Calculated properties

Crystal; System; Theory; Isotropic hyperfine parameter A_iso of ¹⁴N [MHz]; Axial part b of the ¹⁴N hyperfine interaction (A∥ = a_iso + 2b) [MHz]; e²Qq/h (¹⁴N) [MHz]; Quadrupole asymmetry parameter; net spin within the atom's Voronoi cell [electrons]; Integrated p spin density inside the atomic PAW sphere [electrons]
2H-AlN; (S(N)–Sc(Al)) defect complex, charge 0, spin 1/2, about Cs symmetry, nucleus: N with 3 Al at 1.83 to 1.85 Å and 1 Sc at 2.14 Å, 2.14 Å from the atom with the most spin; DFT-HSE06; -1.31; 1.23; -0.82; 0.24; 0.033; 0.006